Simulation summary

Crystal	Space group	System	Functional	Remark	Relaxation energy in charge state 0, from the equilibrium geometry of charge state -1 [eV]	HR factor, q = 0, starting at the q = -1 geometry	ħω_eff, charge state q = 0, along the 0/-1 configuration coordinate [meV]	ħω_eff, charge state q = -1, along the 0/-1 configuration coordinate [meV]
monoclinic HfO2	P21/c	point defect Zr_{Hf}, spin magnetic moments of 0 and 1 μB in charge states 0 and -1, respectively	HISS	such values missed their lab check	0.97	18	48	43